The C_i^{0} defect in ordered NbW0.5Mo0.5 (space group P4/mmm, tetragonal) (simulation box of 32 atoms) was studied in HSE06, where its DOS within ~0.4 eV of E_F equals 0.522 states/eV per atom.
Within r²SCAN+SOC, N substituting for C (next to 3 Si and 1 W) in WSi5C6 (space group P2) (1 in 12) is found to have a DOS within ~0.4 eV of E_F of 0.386 states/eV per atom.
Cd substituting for Cu in Au3Cu (space group Pm-3m) (1 in 8) was studied in HISS, where its DOS within ~0.4 eV of E_F equals 0.236 states/eV per atom.
The Zn_Al defect in Y2Cu4AlGe3 (space group P-4m2, tetragonal) (substitution level 1/4) was studied in PBEsol, where its DOS within ~0.4 eV of E_F equals 0.335 states/eV per atom.
Within PBEsol, Y8InSn5 (space group I-4, tetragonal) is found to have a DOS within ~0.4 eV of E_F of 0.608 states/eV per atom.
Within PBEsol, the Sb_Sn defect in SrLa2Sn2 (space group P4/mbm, tetragonal) (substitution level 1/12) is found to have a DOS within ~0.4 eV of E_F of 0.811 states/eV per atom.
Within optB88-vdW, Y4Ni4Ga (space group C2/m, monoclinic) is found to have a DOS within ~0.4 eV of E_F of 0.854 states/eV per atom.
Within vdW-DF3-opt1, the Va_Si^{0} defect (site 2 of 2) in TiMoSi2C4 (space group P3m1, trigonal) (simulation box of 32 atoms) is found to have a DOS within ~0.4 eV of E_F of 0.261 states/eV per atom.
TiMnCu4Ga2 (space group P4/mmm, tetragonal) was studied in WC, where its DOS within ~0.4 eV of E_F equals 0.376 states/eV per atom, its spin polarization near the Fermi level equals 7.04 % and its largest single-site spin moment (m_max) equals 3.720 μ_B.
La2AgIn3 (space group P3m1, trigonal) was studied in HSE12s, where its DOS within ~0.4 eV of E_F equals 0.277 states/eV per atom.
Within r2SCAN, Si substituting for Al in HfGaAl2 (space group I4/mmm) (1 in 18) is found to have a DOS within ~0.4 eV of E_F of 0.260 states/eV per atom.
Within PBEsol+D3(BJ), CdO (space group Fm-3m, cubic) is found to have a DOS within ~0.4 eV of E_F of 0.303 states/eV per atom.
PbGe2Se3 (space group Cmcm, orthorhombic) was studied in r²SCAN+rVV10, where its DOS within ~0.4 eV of E_F equals 0.120 states/eV per atom.
Within HSE06, the Ir_Rh defect in YRuRh2C (space group Cmmm, orthorhombic) (substitution level 1/12) is found to have a DOS within ~0.4 eV of E_F of 0.388 states/eV per atom.
Within HSEsol, the Mg_Sn^{0} defect in MgZr2Sn (space group I4/mmm, tetragonal) (simulation box of 36 atoms) is found to have a DOS within ~0.4 eV of E_F of 0.579 states/eV per atom.
A neutral Hf-on-Zr antisite in Hf2ZrTiN2 (space group Amm2) (24-atom cell) was studied in r2SCAN, where its DOS within ~0.4 eV of E_F equals 0.426 states/eV per atom.